Simulation summary

| formula | symmetry | system | method | remark | surface energy σ [J/m²] |
|---|---|---|---|---|---|
| Pb4SnSe5 | I4/mmm | (100) surface, 4.3 Å film | GGA-PBE | doubtful: it includes the strain energy of another functional's geometry | 0.2 |
| ordered PbS0.6Se0.4 | Immm, orthorhombic | (010) facet, 9.2 Å thin film | r²SCAN | - | 0.3 |
| anti-CdCl2-type cesium oxide | - | (11-20) facet, 6.2 Å thin film | SevenNet-l3i5 (machine-learned potential) | - | 0.2 |
| In2AsSb | P3m1 | (11-20) surface, 8.9 Å film | RPBE | doubtful: it includes the strain energy of another functional's geometry | 0.2 |
| NaCl-type lanthanum arsenide | - | (001) facet, 9.2 Å thin film | MACE-MPA-0 (machine-learned potential) | - | 0.6 |
| AlTaO4 | C2/m | (001) surface, 18.6 Å film | r²SCAN | doubtful: it includes the strain energy of another functional's geometry | 1.0 |
| Hf2RuNi | Fm-3m | (110) surface, 4.5 Å film | rVV10 | doubtful: it includes the strain energy of another functional's geometry | 1.9 |
| calcium copper oxychloride (Ca2CuO2Cl2) | I4/mmm, tetragonal | (100) facet, 9.6 Å thin film | r²SCAN | doubtful: it includes the strain energy of another functional's geometry | 0.9 |
| Sn3Hg | P6_3/mmc, hexagonal | (0001) facet, 11.0 Å thin film | GGA-PBEsol | - | 0.4 |
| PdCo | R-3m, rhombohedral | (11-20) facet, 8.0 Å thin film | GGA-PBE | - | 1.7 |
| A-type Lu2O3 | P-3m1 | (0001) surface, 11.4 Å film | rSCAN | doubtful: it includes the strain energy of another functional's geometry | 0.9 |
| ordered In0.75Ga0.25P | R3m, rhombohedral | (11-20) facet, 4.1 Å thin film | PET-OMat-S (machine-learned potential) | - | 0.5 |